First-principles data

MgIn6Sn2 in P-3m1 by r2SCAN -> real part of the dielectric function at 633 nm -42, imaginary relative permittivity (2nk) at 633 nm 23
F12Mg3NaRb4 in Im-3m, No. 229 by r2SCAN -> real part of the dielectric function at 633 nm 1.8, imaginary relative permittivity (2nk) at 633 nm 0.04
Al4AuPd3Y2 in P-4m2, No. 115 by r2SCAN -> real part of the dielectric function at 633 nm -11, imaginary relative permittivity (2nk) at 633 nm 8.9
Ga4RhRu3 in Pmmm, No. 47 by r2SCAN -> real part of the dielectric function at 633 nm 3.7, imaginary relative permittivity (2nk) at 633 nm 8.3
LaRu3Si2 in P6/mmm, No. 191 by r2SCAN -> real part of the dielectric function at 633 nm 7.5, imaginary relative permittivity (2nk) at 633 nm 20
CoGa5Y3 in P-62m, No. 189 by r2SCAN -> real part of the dielectric function at 633 nm 3.4, imaginary relative permittivity (2nk) at 633 nm 26
BaTe3Ti in P6_3/mmc, No. 194 by r2SCAN+rVV10 -> real part of the dielectric function at 633 nm 5.8, imaginary relative permittivity (2nk) at 633 nm 7.2
Sr3Cu4Zn7 in C2/m by r2SCAN -> real part of the dielectric function at 633 nm -10, imaginary relative permittivity (2nk) at 633 nm 12
Ca2Pd3ZnSn4 in P-4m2 by r2SCAN -> real part of the dielectric function at 633 nm -8.5, imaginary relative permittivity (2nk) at 633 nm 9.8
Ru2SnTi in P4/mmm, No. 123 by r2SCAN -> real part of the dielectric function at 633 nm 20, imaginary relative permittivity (2nk) at 633 nm 23
CaIrLa2Mg in P4/mmm, No. 123 by r2SCAN -> real part of the dielectric function at 633 nm 0.24, imaginary relative permittivity (2nk) at 633 nm 14
MoRh3Ti4 in I4/mmm, No. 139 by r2SCAN -> real part of the dielectric function at 633 nm 9.2, imaginary relative permittivity (2nk) at 633 nm 32